Computed values

| Crystal | Space group | Case | Theory | Remark | Result |
|---|---|---|---|---|---|
| hexagonal N1 Sc1 Sn1 Ti1 | P6_3mc | - | HSE | - | calculated band gap 0.00 eV |
| orthorhombic Ir1 Ru3 W4 | Fmm2 | - | GGA-PBEsol | - | volume 14.6 Å³/atom |
| monoclinic Fe1 Li1 O6 Sn2 | C2/c | Cd_Fe, 1 in 4 | HLE16 | not the ground state | net spin moment of the cell 15.99 μB; largest spin moment on one atom 3.960 μB |
| triclinic zinc metatitanate | P-1 | neutral V_Zn, 30-atom cell, from the pure elements | GGA-PBEsol | - | formation energy 5.60 eV |